CaPd2PAs(100) surface (I4mm), 8.4 Å film
functional: PBEsol
near-Fermi-level density of states (DOS, window half-width ≈ 0.2 eV): 0.379 states/eV per atom

AgCu9 (C2/m)
functional: PBEsol
near-Fermi-level density of states (DOS, window half-width ≈ 0.2 eV): 0.301 states/eV per atom
G_H: 54.80 GPa
E_Hill: 147.7 GPa
Poisson's ratio ν_H in the Hill approximation: 0.347
isotropic aggregate V_P: 4.967 km s⁻¹
polycrystalline shear wave velocity: 2.401 km s⁻¹

RuCrP2(010) surface (Pmc21), 12.2 Å film
functional: HSE06
near-Fermi-level density of states (DOS, window half-width ≈ 0.2 eV): 0.403 states/eV per atom

BaIrSnGe (P4/nmm)
functional: LDA
near-Fermi-level density of states (DOS, window half-width ≈ 0.2 eV): 0.419 states/eV per atom

Fe3Ir, (100)-oriented film, about 8 Å thick ({0001} on the underlying hexagonal axes), with Mn for the outermost Fe
functional: PBEsol
remark: doubtful
near-Fermi-level density of states (DOS, window half-width ≈ 0.2 eV): 1.170 states/eV per atom
spin polarisation in the vicinity of the Fermi level: -9.83 %
maximum local spin moment: 2.485 μ_B

Ta4WSe10 (Cm), atomically thin sheet, 1 layer
functional: MS-B86bl
near-Fermi-level density of states (DOS, window half-width ≈ 0.2 eV): 0.488 states/eV per atom

Rh2Zn4GeSi(11-20) surface (P-6m2), 4.1 Å film
functional: HSE06
near-Fermi-level density of states (DOS, window half-width ≈ 0.2 eV): 0.497 states/eV per atom

La6RhSn2 (P-62m)
functional: r2SCAN
near-Fermi-level density of states (DOS, window half-width ≈ 0.2 eV): 1.302 states/eV per atom

CaCuPtGe2 (I-4m2)
functional: r2SCAN
near-Fermi-level density of states (DOS, window half-width ≈ 0.2 eV): 0.432 states/eV per atom

ZrTi2Ni9(0001) surface (R-3m), 12.5 Å film
functional: r2SCAN
near-Fermi-level density of states (DOS, window half-width ≈ 0.2 eV): 0.617 states/eV per atom

LaIrSbO(100) surface (P4/nmm), 8.4 Å film
functional: PBEsol
near-Fermi-level density of states (DOS, window half-width ≈ 0.2 eV): 0.257 states/eV per atom

In2AlSb3(100) surface (Cmc21), 8.9 Å film
functional: HISS
near-Fermi-level density of states (DOS, window half-width ≈ 0.2 eV): 0.259 states/eV per atom

SrZrPt2, (110)-oriented film, about 10 Å thick (on the ordered crystal's own axes), with Ca for the outermost Sr
functional: r2SCAN
near-Fermi-level density of states (DOS, window half-width ≈ 0.2 eV): 0.575 states/eV per atom

NbGe(001) surface (P213), 12.7 Å film
functional: r2SCAN+SOC
near-Fermi-level density of states (DOS, window half-width ≈ 0.2 eV): 0.468 states/eV per atom

TiCo, (001)-oriented film, about 8 Å thick, with Al for the outermost Co
functional: r2SCAN
near-Fermi-level density of states (DOS, window half-width ≈ 0.2 eV): 0.709 states/eV per atom

YZr3C2S2(11-20) surface (P3m1), 6.9 Å film
functional: HSE06
near-Fermi-level density of states (DOS, window half-width ≈ 0.2 eV): 0.414 states/eV per atom